With DFT (r2SCAN), we obtain for a Si vacancy near the interface of nitrided SiO2 on Si(110) (2.7 Å into the Si from interface 1, at a site bonded to 4 Si) (remark: one site in one model; one charge is only metastable; a nearby site is lower; a lower state of another sort isn't counted; the defect moves or rebonds away from this site; includes a wider rearrangement of the stack; its rebonding leaves an atom further out short of a bond; the same calculation in HSE06 missed its lab check) an ε(0/-2) − E<sub>VBM</sub>, Si of 0.90 eV.
Calculations on In on Si's site near the interface of HfO2 on Si(001) (3.0 Å into the Si from interface 1, the upper (001) face of Si against HfO2) with TASK (remark: one site in one model; one charge is only metastable; the same calculation in HSE06 missed its lab check) yield an ε(+1/0) − E<sub>VBM</sub>, Si of -0.05 eV.
Calculations on a V_N–OH complex near the Si<sub>3</sub>N<sub>4</sub>/Si(001) interface (0.1 Å into the Si from interface 1) with TASK (remark: one site in one model; one charge is only metastable; the passivant doesn't stay bonded at the defect; the same calculation in HSE06 missed its lab check) yield an ε(+2/0) − E<sub>VBM</sub>, Si of -0.64 eV, an ε(+1/0) − E<sub>VBM</sub>, Si of -1.35 eV, an ε(0/-1) − E<sub>VBM</sub>, Si of 2.60 eV, an ε(0/-2) − E<sub>VBM</sub>, Si of 1.93 eV and an ε(-1/-2) − E<sub>VBM</sub>, Si of 1.26 eV.
With HISS, we obtain for a Si vacancy near the interface of HfO2/SiO2 on Si(110) (6.5 Å into the Si from interface 1, the upper (110) face of Si against SiO2, at a site bonded to 4 Si) (remark: one site in one model; one charge is only metastable; a nearby site is lower; a lower state of another sort isn't counted; the same calculation in HSE06 missed its lab check) an ε(+2/+1) − E<sub>VBM</sub>, Si of -0.12 eV.
Calculations on P replacing one Si atom near the interface of the Si<sub>4</sub>O<sub>5</sub>N<sub>2</sub>/Si(001) stack after H addition (7.7 Å into the Si from interface 1) with hybrid DFT (HSE06) (remark: one site in one model; its depth differs with its charge; this method missed its lab check) yield an ε(+2/0) − E<sub>VBM</sub>, Si of 0.25 eV.